Calculated properties

HfTa2N (P4/nmm, tetragonal), Mo_Hf, 1 of 8 replaced / hybrid DFT (HSE06) / substitutional energy: 2.47 eV
Al3AsSb2 (P63mc, hexagonal), (10-10) surface, film thickness 3.7 Å / hybrid DFT (HSE06) / calculated min. direct gap: 2.227 eV
Ti4Al3 (Cmmm, orthorhombic), Zn_Al, 1 of 12 replaced / r2SCAN+rVV10 / substitutional energy: 0.29 eV
PdZrF6 (R-3, rhombohedral), V_Zr×, 32 atoms/cell / DFT (r2SCAN) (remark: doubtful: it relaxed to a cell whose proportions differ from the given one's by over 8%) / DOS within ~0.4 eV of EF: 0.763 states/eV per atom
Sn3Ge13 (Cm), neutral Sn vacancy (site 2 of 3), 32-atom cell, Sn-rich / PET-OMat-S (machine-learned potential) / defect formation energy: 1.58 eV
InGa4P2As3 (I-4m2, tetragonal) / r2SCANh / calculated width of the largest electronic gap close to EF: 1.611 eV / calculated occupied-unoccupied gap: 1.611 eV
Hf3TiSe8 (P1, triclinic) / hybrid DFT (HSE06) / average volume per atom: 22.0 Å^3/atom
Heusler MnCo2Ge / MACE-MPA-0 (machine-learned potential) / average volume per atom: 11.8 Å^3/atom
MgZnGe4O10 (C2) / ωB97X (remark: doubtful: it includes the strain energy of another functional's geometry) / mixing energy relative to MgGe2O5 and ZnGe2O5 in the C2/c structure: 0.270 meV/atom
L12 titanium trialuminide (Pm-3m, cubic), Ru_Ti, 25% Ru-doped / PBEsol+DMFT / largest lasting magnetic moment of any d shell in the paramagnetic regime: 0.218 μB / instantaneous d-shell moment (maximum over sites): 1.674 μB
ScAl5N6 (P31m, trigonal), (10-10) surface, film thickness 9.6 Å / hybrid DFT (HSE06) / calculated band gap: 4.19 eV
V8N (P42/mnm), (100) surface, 12.9 Å film / hybrid DFT (HSE06) (remark: doubtful: it includes the strain energy of another functional's geometry) / specific surface energy: 3.04 J/m^2